Simulation summary

compound  system  theory  remark  result
substitutional B at the Ni site 1.6 Å below the Ni/Si-terminated NiSi(010) surface  axes b < a < c, B relaxes off the site  rev-vdW-DF2  -  height of the boron atom over the uppermost atoms of the pristine surface 0.25 Å; B displacement from the ideal lattice site 1.93 Å; B–Si NN distance 1.92 Å; B–Ni NN distance 1.95 Å; B Bader charge -1.13 e; maximum relaxation distance of any host atom 0.52 Å
B in place of one Al atom 4.9 Å below the Al/Sc-terminated Al3Sc(111) surface  -  rev-vdW-DF2  -  height of the boron atom over the uppermost atoms of the pristine surface -5.22 Å; B displacement from the ideal lattice site 0.51 Å; B–Al NN distance 2.50 Å; B–Sc NN distance 2.64 Å; B Bader charge -1.72 e; maximum relaxation distance of any host atom 0.28 Å
B substituting for one Ta atom at a depth of 3.3 Å in Si-terminated TaSi2(10-12)  B relaxes off the site  rev-vdW-DF2  metastable, as the impurity lies lower away from the site  height of the boron atom over the uppermost atoms of the pristine surface -3.23 Å; B displacement from the ideal lattice site 1.18 Å; B–Si NN distance 2.04 Å; B Bader charge -1.35 e; maximum relaxation distance of any host atom 1.06 Å